Relaxed structures from a DFT study of SiH3SiHSiH3 adsorbed on Si-terminated C54-TiSi2(111) precovered with 4.4 CH3CH(CH3)O per nm²

They can include metastable forms and reference structures, such as a clean host or a free molecule. Learned potentials proposed many of the starting structures, and made any amorphous part.

A slab (C18H49O6Si51Ti24), relaxed in rev-vdW-DF2 with the first 30 atoms held:
148
Lattice="11.8869 0 0 -3.2621 11.4608 0 0 0 25" pbc="T T F"
Si 0.07 2.651 6
Si 6.014 2.651 6
Si 2.945 6.471 6
Si 8.889 6.471 6
Si -0.123 10.292 6
Si 5.82 10.292 6
Si 3.042 1.896 6.934
Si 8.986 1.896 6.934
Si -0.026 5.716 6.934
Si 5.917 5.716 6.934
Si 2.849 9.536 6.934
Si 8.792 9.536 6.934
Ti 5.072 0.384 7.256
Ti 11.016 0.384 7.256
Ti 2.004 4.204 7.256
Ti 7.947 4.204 7.256
Ti -1.065 8.024 7.256
Ti 4.879 8.024 7.256
Ti -0.968 3.448 8.19
Ti 4.975 3.448 8.19
Ti 1.907 7.269 8.19
Ti 7.85 7.269 8.19
Ti -1.162 11.089 8.19
Ti 4.782 11.089 8.19
Si 1.062 1.936 8.512
Si 7.005 1.936 8.512
Si 3.937 5.757 8.512
Si 9.88 5.757 8.512
Si 0.868 9.577 8.512
Si 6.812 9.577 8.512
Si 9.911 1.202 9.432
Si 0.895 5.039 9.411
Si 6.829 5.015 9.426
Si -2.174 8.886 9.409
Si 3.853 8.912 9.422
Si 3.953 1.192 9.457
Si 8.856 3.452 9.715
Si -0.222 7.335 9.652
Si 5.813 7.289 9.699
Si 2.71 11.105 9.744
Si 8.666 11.12 9.748
Si 2.9 3.47 9.78
Si 3.022 6.66 10.431
Si 8.731 6.451 10.473
Si -0.03 2.705 10.611
Si 5.87 2.674 10.584
Si -0.201 10.328 10.744
Si 5.752 10.379 10.684
Ti -1.094 4.981 11.049
Ti 1.863 8.819 11.041
Ti 1.952 1.172 11.117
Ti 7.895 1.218 11.086
Ti 4.842 4.951 11.094
Ti 7.751 8.761 11.066
Si 0.955 6.532 11.742
Ti 4.799 8.133 11.854
Ti 10.867 0.322 12.012
Ti 4.935 0.368 11.992
Ti 7.858 4.215 11.967
Ti -1.068 7.981 12.026
Si 3.781 10.411 12.147
Si 3.889 2.691 12.214
Si 9.915 2.665 12.152
Ti 1.821 4.204 12.158
Si 6.578 6.474 12.191
Si -2.193 10.338 12.189
Si 3.248 6.426 12.745
Si 8.838 6.64 12.793
Si 0.367 2.263 13.242
Si 6.135 2.675 13.151
Si -0.523 5.578 13.543
Si 6.333 9.323 13.455
H 7.707 3.884 13.737
H -0.603 7.243 13.753
Si -0.404 9.667 13.793
O 0.788 10.915 13.835
O 6.783 10.966 13.782
H 2.401 4.226 14.036
Si 9.304 4.477 14.194
H 7.675 0.699 14.442
H 5.818 0.16 14.523
H 2.785 9.178 14.518
Si 1.513 5.379 14.694
H 10.007 1.276 14.79
O 5.944 2.621 14.829
H 2.21 6.705 14.845
O 0.376 1.784 14.857
H 9.763 3.209 14.867
H 6.324 6.656 14.888
O 6.813 8.677 14.926
C 9.696 0.25 15.017
C 1.745 11.024 14.965
C 8.215 0.188 15.247
H 4.232 7.929 15.216
H 6.541 4.546 15.316
H 4.624 10.603 15.299
H 8.761 5.24 15.384
O -0.769 9.632 15.422
C 2.273 9.664 15.361
H 4.093 4.414 15.546
C 6.313 7.507 15.601
H -2.202 8.152 15.629
H 1.469 9.014 15.717
H 3.9 1.221 15.773
H 1.787 2.945 15.805
C 6.102 3.659 15.81
H 0.18 7.178 15.784
H 8.263 11.047 15.907
C 4.44 0.337 16.131
C 0.92 2.324 16.079
H 1.527 4.899 16.107
C 4.89 7.743 16.073
H 7.964 0.675 16.2
H -0.499 3.998 16.223
C -1.395 8.61 16.228
H 2.982 9.782 16.191
C 7.221 11.202 16.201
H 1.817 0.377 16.395
C 4.73 4.03 16.355
H 8.037 2.947 16.499
H 8.248 6.986 16.452
H 4.504 6.867 16.614
C -0.388 7.544 16.646
H 6.807 10.267 16.592
H 0.517 11.173 16.74
H 5.279 0.684 16.752
C -0.12 3.16 16.82
H 4.239 3.153 16.801
C 7.223 7.2 16.778
H 4.858 8.61 16.752
C 7.049 3.197 16.91
H 10.446 0.503 16.993
C 1.42 1.206 16.988
H 10.91 2.531 17.104
H 4.816 4.804 17.132
H -0.914 6.688 17.097
H 6.849 6.317 17.317
H -2.786 9.934 17.277
H 6.642 2.314 17.427
H 0.323 7.944 17.386
H 7.236 8.049 17.477
C -1.959 9.253 17.488
H 0.623 0.822 17.638
H 2.221 1.59 17.638
H 0.327 3.568 17.741
H 7.185 3.997 17.654
H -1.162 9.807 18.007
H -2.322 8.468 18.167

A slab (C18H49O6Si51Ti24), relaxed in rev-vdW-DF2 with the first 30 atoms held:
148
Lattice="11.8869 0 0 -3.2621 11.4608 0 0 0 25" pbc="T T F"
Si 0.07 2.651 6
Si 6.014 2.651 6
Si 2.945 6.471 6
Si 8.889 6.471 6
Si -0.123 10.292 6
Si 5.82 10.292 6
Si 3.042 1.896 6.934
Si 8.986 1.896 6.934
Si -0.026 5.716 6.934
Si 5.917 5.716 6.934
Si 2.849 9.536 6.934
Si 8.792 9.536 6.934
Ti 5.072 0.384 7.256
Ti 11.016 0.384 7.256
Ti 2.004 4.204 7.256
Ti 7.947 4.204 7.256
Ti -1.065 8.024 7.256
Ti 4.879 8.024 7.256
Ti -0.968 3.448 8.19
Ti 4.975 3.448 8.19
Ti 1.907 7.269 8.19
Ti 7.85 7.269 8.19
Ti -1.162 11.089 8.19
Ti 4.782 11.089 8.19
Si 1.062 1.936 8.512
Si 7.005 1.936 8.512
Si 3.937 5.757 8.512
Si 9.88 5.757 8.512
Si 0.868 9.577 8.512
Si 6.812 9.577 8.512
Si 9.912 1.2 9.429
Si 0.904 5.045 9.418
Si 6.82 5.018 9.427
Si -2.17 8.879 9.416
Si 3.85 8.9 9.426
Si 3.951 1.191 9.458
Si 8.845 3.456 9.712
Si -0.208 7.325 9.665
Si 5.812 7.292 9.709
Si 2.712 11.101 9.742
Si 2.907 3.467 9.754
Si 8.669 11.11 9.758
Si 8.72 6.438 10.466
Si 2.997 6.631 10.455
Si -0.048 2.707 10.559
Si 5.876 2.667 10.596
Si -0.192 10.344 10.742
Si 5.764 10.377 10.691
Ti 1.858 8.82 11.048
Ti 1.928 1.179 11.129
Ti 7.904 1.211 11.071
Ti 4.84 4.947 11.099
Ti -1.085 4.98 11.053
Ti 7.755 8.759 11.082
Si 0.962 6.536 11.794
Ti 4.799 8.138 11.869
Ti 10.882 0.316 12.023
Ti 4.948 0.373 11.987
Ti 7.833 4.217 11.978
Ti -1.055 7.98 12.035
Si 9.883 2.678 12.133
Ti 1.852 4.216 12.058
Si 3.788 10.415 12.134
Si 3.865 2.668 12.187
Si 6.573 6.479 12.2
Si -2.167 10.312 12.202
Si 3.235 6.43 12.785
Si 8.843 6.62 12.781
Si 0.287 2.381 13.087
Si 6.046 2.781 13.188
Si 6.372 9.358 13.477
Si -0.577 5.58 13.558
H 7.658 3.888 13.757
H -0.628 7.226 13.779
Si -0.166 9.503 13.784
O 0.9 10.854 13.864
O 6.862 10.982 13.872
H 8.198 1.444 14.019
H 2.34 4.098 13.976
Si 9.245 4.5 14.254
H 3.011 9.345 14.54
H 5.8 0.353 14.556
H 4.417 11.327 14.642
H 1.987 0.374 14.691
Si 1.403 5.129 14.727
O 0.214 2.476 14.778
C 8.288 0.749 14.863
O 5.79 2.738 14.86
H 6.48 6.651 14.861
O 6.848 8.689 14.937
H 9.709 3.267 14.982
H 2.254 6.342 15
C 1.829 11.103 15.004
C 9.706 0.311 15.068
H 10.389 1.169 15.05
H 4.29 7.819 15.133
H -2.865 11.401 15.342
H 6.317 4.67 15.396
H 8.646 5.294 15.392
O -0.375 9.316 15.422
C 2.565 9.845 15.412
C 1.323 0.485 15.559
C 6.384 7.492 15.58
H -1.645 7.686 15.64
H 3.874 4.387 15.702
H 7.892 1.232 15.764
C 1.054 1.948 15.814
H 2.016 2.497 15.789
H 3.876 1.211 15.86
C 5.936 3.748 15.874
H 1.908 9.142 15.934
C 4.929 7.615 16
H 1.258 4.505 16.073
H 3.376 10.122 16.1
C 4.447 0.335 16.183
H 0.798 7.111 16.223
C -1 8.332 16.265
H 1.808 0.026 16.423
C 6.567 11.047 16.401
H 7.938 3.185 16.542
C 4.564 4.02 16.475
H 4.585 6.68 16.46
H 8.319 7.124 16.485
H 5.791 10.283 16.521
H 7.542 10.575 16.553
H 4.807 8.42 16.74
H 5.261 0.692 16.833
C 7.271 7.234 16.785
H 0.551 11.112 16.757
H 4.146 3.101 16.911
C 6.925 3.305 16.947
C 0.069 7.49 16.948
H -2.692 9.564 16.867
H 9.679 0.345 17.186
C 0.384 2.206 17.158
H 11.348 1.619 17.255
H 0.129 3.268 17.275
H 4.628 4.773 17.274
H 6.961 6.309 17.291
C -1.841 9.042 17.316
H 6.602 2.355 17.401
H -0.395 6.633 17.461
H 7.185 8.066 17.5
H 6.972 4.061 17.746
H 0.614 8.089 17.696
H -1.22 9.765 17.866
H 1.064 1.917 17.974
H -2.227 8.309 18.038

A slab (C18H49O6Si51Ti24), relaxed in rev-vdW-DF2 with the first 30 atoms held:
148
Lattice="11.8869 0 0 -3.2621 11.4608 0 0 0 25" pbc="T T F"
Si 0.07 2.651 6
Si 6.014 2.651 6
Si 2.945 6.471 6
Si 8.889 6.471 6
Si -0.123 10.292 6
Si 5.82 10.292 6
Si 3.042 1.896 6.934
Si 8.986 1.896 6.934
Si -0.026 5.716 6.934
Si 5.917 5.716 6.934
Si 2.849 9.536 6.934
Si 8.792 9.536 6.934
Ti 5.072 0.384 7.256
Ti 11.016 0.384 7.256
Ti 2.004 4.204 7.256
Ti 7.947 4.204 7.256
Ti -1.065 8.024 7.256
Ti 4.879 8.024 7.256
Ti -0.968 3.448 8.19
Ti 4.975 3.448 8.19
Ti 1.907 7.269 8.19
Ti 7.85 7.269 8.19
Ti -1.162 11.089 8.19
Ti 4.782 11.089 8.19
Si 1.062 1.936 8.512
Si 7.005 1.936 8.512
Si 3.937 5.757 8.512
Si 9.88 5.757 8.512
Si 0.868 9.577 8.512
Si 6.812 9.577 8.512
Si 3.974 1.182 9.434
Si 9.93 1.192 9.449
Si 0.885 4.989 9.437
Si 6.833 5.013 9.415
Si -2.192 8.894 9.403
Si 3.836 8.882 9.419
Si -0.242 7.359 9.589
Si 8.85 3.426 9.679
Si 5.809 7.288 9.708
Si 2.728 11.094 9.728
Si 2.923 3.443 9.756
Si 8.68 11.125 9.752
Si 8.692 6.448 10.447
Si 5.868 2.641 10.561
Si 3.037 6.582 10.609
Si 0.007 2.712 10.656
Si -0.179 10.343 10.714
Si 5.778 10.387 10.712
Ti 1.859 8.814 11.023
Ti 1.986 1.175 11.085
Ti 7.876 1.194 11.085
Ti 4.865 4.885 11.075
Ti -1.187 4.961 11.107
Ti 7.743 8.765 11.066
Si 0.886 6.507 11.542
Ti 7.874 4.206 11.891
Ti 4.809 8.104 11.88
Ti 10.974 0.347 12.018
Ti 4.987 0.353 11.955
Si 9.884 2.584 12.044
Ti 1.885 4.209 11.986
Ti -1.062 8.026 11.959
Si 6.571 6.428 12.218
Si -2.15 10.315 12.185
Si 3.826 10.378 12.175
Si 3.911 2.644 12.255
Si 8.805 6.734 12.752
Si 3.623 6.184 12.958
Si 6.207 2.655 13.095
Si 0.66 2.031 13.332
H 0.768 3.637 13.404
Si -0.317 5.765 13.452
Si 6.239 9.361 13.508
H 7.915 3.935 13.676
H -0.782 7.365 13.688
Si -0.178 9.527 13.709
O 1.003 10.779 13.739
O 6.835 10.954 13.791
Si 9.529 4.463 13.892
Si 1.799 6.108 14.439
H 5.82 0.384 14.499
H 10.018 3.211 14.574
H 7.871 0.675 14.849
H 10.252 1.266 14.779
O 6.164 2.625 14.784
H 1.643 7.555 14.787
H 3.063 9.5 14.943
C 1.768 11.217 14.936
O 0.907 1.793 14.985
H 6.021 6.753 14.963
O 6.605 8.747 15.014
C 9.982 0.24 15.069
H 9.169 5.329 15.09
H 3.695 1.414 15.248
H 6.743 4.578 15.185
O -0.435 9.42 15.341
H 4.277 4.396 15.408
C 8.559 0.203 15.563
H -0.241 4.284 15.582
C 2.424 10.054 15.644
H 8.698 11.066 15.631
H 2.078 3.334 15.704
C 6.306 3.708 15.715
H 2.098 5.403 15.725
C 6.195 7.559 15.706
H -2.33 8.66 15.69
H 4.994 10.627 15.746
C 4.158 0.598 15.82
H -0.767 6.697 15.814
H 4.074 7.998 15.765
C 1.226 2.725 16.052
H 8.236 6.926 16.076
H 1.689 9.374 16.086
C 7.712 11.194 16.092
C 4.931 4.093 16.24
C -1.366 8.764 16.221
H 0.12 11.429 16.259
H 8.254 3.064 16.425
C 0.052 3.626 16.407
H 8.491 0.747 16.516
C 4.902 7.825 16.463
H 7.384 10.25 16.54
H 3.053 10.451 16.452
H 4.772 1.037 16.621
C 7.324 7.159 16.641
H -0.821 3.019 16.694
C -0.847 7.399 16.654
H 4.463 3.247 16.762
C 7.254 3.28 16.827
H 11.069 0.492 16.882
H 5.006 4.931 16.947
H 4.637 6.966 17.095
H 0.146 7.503 17.119
H 5.016 8.707 17.113
H 2.382 1.227 17.168
H 7.045 6.268 17.221
H -1.847 10.661 17.186
C 1.627 1.994 17.331
H 6.87 2.377 17.326
H 0.326 4.265 17.261
H 7.538 7.976 17.349
H -1.531 6.957 17.394
C -1.535 9.648 17.453
H 7.352 4.075 17.581
H 0.752 1.532 17.811
H 2.038 2.733 18.037
H -0.583 9.705 18.004
H -2.294 9.217 18.123

A slab (C18H49O6Si51Ti24), relaxed in rev-vdW-DF2 with the first 30 atoms held:
148
Lattice="11.8869 0 0 -3.2621 11.4608 0 0 0 25" pbc="T T F"
Si 0.07 2.651 6
Si 6.014 2.651 6
Si 2.945 6.471 6
Si 8.889 6.471 6
Si -0.123 10.292 6
Si 5.82 10.292 6
Si 3.042 1.896 6.934
Si 8.986 1.896 6.934
Si -0.026 5.716 6.934
Si 5.917 5.716 6.934
Si 2.849 9.536 6.934
Si 8.792 9.536 6.934
Ti 5.072 0.384 7.256
Ti 11.016 0.384 7.256
Ti 2.004 4.204 7.256
Ti 7.947 4.204 7.256
Ti -1.065 8.024 7.256
Ti 4.879 8.024 7.256
Ti -0.968 3.448 8.19
Ti 4.975 3.448 8.19
Ti 1.907 7.269 8.19
Ti 7.85 7.269 8.19
Ti -1.162 11.089 8.19
Ti 4.782 11.089 8.19
Si 1.062 1.936 8.512
Si 7.005 1.936 8.512
Si 3.937 5.757 8.512
Si 9.88 5.757 8.512
Si 0.868 9.577 8.512
Si 6.812 9.577 8.512
Si 3.979 1.192 9.449
Si 0.888 5.018 9.426
Si -2.11 8.884 9.421
Si 3.793 8.876 9.425
Si 9.909 1.185 9.453
Si 6.844 5.028 9.452
Si 2.918 3.445 9.703
Si 8.861 3.448 9.723
Si -0.146 7.288 9.699
Si 5.756 7.296 9.683
Si 8.664 11.101 9.733
Si 2.73 11.115 9.766
Si 2.792 6.446 10.452
Si 8.873 6.564 10.494
Si -0.074 2.679 10.577
Si 5.897 2.692 10.591
Si -0.185 10.376 10.721
Si 5.733 10.358 10.729
Ti 7.784 8.819 11.046
Ti 1.946 1.22 11.099
Ti 7.898 1.211 11.14
Ti -1.108 4.947 11.058
Ti 4.849 4.979 11.142
Ti 1.802 8.763 11.053
Ti -1.216 8.103 11.837
Ti 1.908 4.247 11.906
Ti 7.823 4.203 11.915
Si 6.893 6.548 11.913
Ti 4.974 0.341 12.024
Ti 10.913 0.38 11.964
Ti 4.857 8.018 12.005
Si 3.932 2.639 12.137
Si 9.88 2.712 12.239
Si 0.57 6.482 12.22
Si 3.774 10.347 12.233
Si -2.155 10.398 12.179
Si 2.799 6.747 12.749
Si 9.18 6.336 12.853
Si 0.293 2.676 13.122
Si 6.295 2.512 13.217
Si 0.116 9.262 13.536
H 1.804 3.976 13.663
Si 5.496 5.724 13.663
Si 5.771 9.53 13.731
O 6.883 10.844 13.717
H 4.954 7.303 13.775
O 0.852 10.803 13.786
Si 3.423 4.544 14.04
H 11.427 0.73 14.522
H 3.839 3.278 14.736
H 4.521 1.049 14.795
O 0.298 2.608 14.819
O 6.503 2.938 14.855
C 7.479 11.439 14.931
H 2.096 0.638 15.048
H -0.3 6.666 14.976
H -2.778 10.061 15.004
C 4.182 0.043 15.087
H 9.232 1.489 15.074
O 0.329 8.646 15.069
H 0.798 4.581 15.236
H 2.912 5.378 15.207
H 8.226 5.099 15.329
H 7.5 7.397 15.319
H 10.187 4.184 15.392
Si 7.038 5.984 15.4
H -2.279 8.069 15.443
O 5.679 9.292 15.351
H 2.916 10.794 15.422
H 3.256 8.12 15.573
C 2.812 0.14 15.719
C 9.693 0.724 15.717
C -0.22 7.484 15.721
C 8.336 10.448 15.682
C 0.376 3.698 15.754
H -0.819 10.604 15.985
C 1.961 10.841 15.966
H 8.907 0.071 16.111
H 6.634 1.286 16.067
H 7.773 9.608 16.09
C 6.5 2.368 16.185
C -1.02 4.03 16.243
H 1.655 9.825 16.228
H 4.462 7.041 16.328
C -1.602 7.801 16.261
H 8.567 2.969 16.394
H 1.674 6.686 16.435
C 3.929 7.997 16.434
H 4.32 2.261 16.452
H 2.314 3.104 16.526
C 4.899 9.152 16.542
H -3.045 10.977 16.505
H 2.873 0.729 16.646
H 10.179 1.228 16.562
H 6.394 5.805 16.748
H 4.324 10.087 16.667
H 9.862 6.924 16.774
C 0.737 7.089 16.835
C 5.208 2.677 16.933
H 10.485 3.211 16.865
C 1.298 3.297 16.894
H -1.024 4.939 16.858
H 2.096 11.417 16.892
C 7.668 2.902 17.004
H 5.072 3.767 17.006
H -1.554 8.633 16.983
H 3.322 7.949 17.348
H 0.918 2.385 17.381
H 7.452 3.897 17.416
H 0.282 6.327 17.481
H 0.959 7.967 17.461
H 1.352 4.098 17.648
H 6.468 8.126 17.648
C 5.825 9.012 17.747
H 7.864 2.22 17.847
H 6.462 9.899 17.871
H 5.274 2.274 17.957
H 5.217 8.897 18.656

A slab (C18H42O6Si48Ti24), relaxed in rev-vdW-DF2 with the first 30 atoms held:
138
Lattice="11.8869 0 0 -3.2621 11.4608 0 0 0 25" pbc="T T F"
Si 0.07 2.651 6
Si 6.014 2.651 6
Si 2.945 6.471 6
Si 8.889 6.471 6
Si -0.123 10.292 6
Si 5.82 10.292 6
Si 3.042 1.896 6.934
Si 8.986 1.896 6.934
Si -0.026 5.716 6.934
Si 5.917 5.716 6.934
Si 2.849 9.536 6.934
Si 8.792 9.536 6.934
Ti 5.072 0.384 7.256
Ti 11.016 0.384 7.256
Ti 2.004 4.204 7.256
Ti 7.947 4.204 7.256
Ti -1.065 8.024 7.256
Ti 4.879 8.024 7.256
Ti -0.968 3.448 8.19
Ti 4.975 3.448 8.19
Ti 1.907 7.269 8.19
Ti 7.85 7.269 8.19
Ti -1.162 11.089 8.19
Ti 4.782 11.089 8.19
Si 1.062 1.936 8.512
Si 7.005 1.936 8.512
Si 3.937 5.757 8.512
Si 9.88 5.757 8.512
Si 0.868 9.577 8.512
Si 6.812 9.577 8.512
Si 3.986 1.193 9.456
Si 9.929 1.193 9.456
Si 0.916 5.018 9.451
Si 6.86 5.018 9.451
Si -2.11 8.857 9.454
Si 3.833 8.857 9.452
Si 2.932 3.448 9.705
Si 8.875 3.448 9.705
Si -0.142 7.271 9.713
Si 5.802 7.271 9.713
Si 2.729 11.083 9.745
Si 8.672 11.082 9.745
Si -0.082 2.694 10.538
Si 5.862 2.695 10.539
Si 2.832 6.489 10.536
Si 8.775 6.49 10.537
Si -0.2 10.37 10.698
Si 5.742 10.37 10.697
Ti 1.943 1.224 11.114
Ti 7.886 1.223 11.114
Ti -1.069 4.981 11.117
Ti 4.874 4.981 11.117
Ti 1.822 8.784 11.078
Ti 7.763 8.784 11.079
Ti 1.893 4.224 11.862
Ti 7.836 4.224 11.863
Ti -1.148 8.076 11.887
Ti 4.793 8.074 11.886
Ti 4.959 0.371 11.981
Ti 10.903 0.374 11.98
Si 3.926 2.721 12.214
Si 9.869 2.723 12.215
Si 0.781 6.504 12.209
Si 6.725 6.504 12.208
Si -2.161 10.363 12.213
Si 3.785 10.363 12.215
Si 3.118 6.418 12.897
Si 9.062 6.42 12.898
Si 0.301 2.519 13.028
Si 6.245 2.517 13.028
Si 0.237 9.44 13.494
Si 6.183 9.446 13.488
O 0.84 11.032 13.762
O 6.785 11.038 13.761
O 0.491 2.557 14.703
O 6.43 2.553 14.704
H 4.437 1.311 14.755
H 10.389 1.314 14.756
H -0.212 6.923 14.874
H 5.716 6.933 14.867
H 10.253 4.181 15.048
H 0.842 4.584 15.021
H 6.775 4.581 15.019
O 0.534 8.86 15.022
O 6.471 8.867 15.017
C 4.192 0.288 15.068
C 10.138 0.292 15.068
H 4.303 4.17 15.053
H 2.091 0.796 15.163
H 8.038 0.808 15.165
H -2.994 11.013 15.257
H 2.951 11.024 15.257
C 0.429 3.71 15.566
C 6.368 3.706 15.567
C 5.941 7.689 15.647
C 0.006 7.681 15.653
H -2.029 8.438 15.669
H 3.909 8.456 15.674
C 2.856 0.299 15.773
C 8.803 0.307 15.773
C -1.02 3.984 15.942
C 4.918 3.976 15.946
C 2.079 11.207 15.897
C 8.022 11.203 15.898
H 1.959 6.817 16.029
H 7.891 6.815 16.011
H -0.731 10.745 16.036
H 5.21 10.755 16.036
C -1.288 8.031 16.374
C 4.652 8.043 16.375
H 1.808 10.276 16.407
H 7.745 10.274 16.409
H 4.507 3.101 16.475
H 10.452 3.11 16.469
H 2.327 3.227 16.484
H 8.27 3.232 16.479
H 5.629 0.504 16.642
H 11.578 0.5 16.64
H 4.84 4.845 16.616
H -1.097 4.853 16.613
C 1.079 7.158 16.593
C 7.015 7.157 16.581
H 2.96 0.871 16.708
H 8.91 0.877 16.709
C 1.29 3.416 16.784
C 7.233 3.416 16.783
H -1.72 7.133 16.841
H 4.218 7.146 16.841
H 0.694 6.319 17.187
H 6.629 6.317 17.173
H -1.103 8.774 17.166
H 4.845 8.784 17.167
H 0.91 2.525 17.308
H 6.858 2.523 17.306
H 7.337 7.948 17.276
H 1.394 7.953 17.288
H 1.28 4.26 17.488
H 7.22 4.26 17.487
